Simulation summary

## tetragonal HfZrSi2As2 (space group P4mm)
PET-OMAD-S (machine-learned potential) results
lowest optical phonon at the zone centre (negative if imaginary): 87.66 cm⁻¹

## cubic La2Ni2O7 (space group Fd-3m)
PET-OMAD-S (machine-learned potential) results
lowest optical phonon at the zone centre (negative if imaginary): -109.9 cm⁻¹

## tetragonal Co3Pd2Si5 (space group P4/mmm)
PBEsol results
lowest optical phonon at the zone centre (negative if imaginary): 32.83 cm⁻¹

## Fe2CoNi (space group P4/mmm)
SevenNet-0 (machine-learned potential) results
lowest optical phonon at the zone centre (negative if imaginary): 126.8 cm⁻¹